C6 Hf2 Ta3 V1 (P3m1), titanium substituting for hafnium (site 2 of 2), substituted fraction x = 1/8 by DFT-PBEsol => density of states N(E) averaged over approximately EF ± 0.4 eV 0.296 states/eV per atom
Hf2 Mg1 Ni9 (P4/mmm), tungsten substituting for hafnium, substituted fraction x = 1/8 by MACE-MPA-0 (machine-learned potential) => energy of substitution 1.69 eV
CuHg2GaTe2S2 (C2) by TM (remark: doubtful: it includes the strain energy of another functional's geometry) => formation enthalpy -0.21 eV per atom
H₄CdCN₂OCl₂ (P1̄) by HSE06+D3(BJ) => calculated largest gap near EF 4.945 eV, calculated HOMO-LUMO gap 4.945 eV
C2 N4 Si1 (Pn3̄m) by WC => calculated largest gap near EF 3.977 eV, calculated HOMO-LUMO gap 3.977 eV
Ir1 Ru1 Sc2 (Fm3̄m) by TM => density of states N(E) averaged over approximately EF ± 0.2 eV 0.467 states/eV per atom, Fermi-surface average of vF 7.197 10⁵ m/s
chalcopyrite CuInSe₂ (I4̄2d), mercury substituting for copper, substituted fraction x = 1/8 by DFT (LDA) (remark: doubtful: it includes the strain energy of another functional's geometry) => energy of substitution 0.97 eV
Ga4 La1 Ni1 Ru2 (R3̄m), (101̄0) slab, 4.8 Å thick by DFT-PBEsol => WF 4.22 eV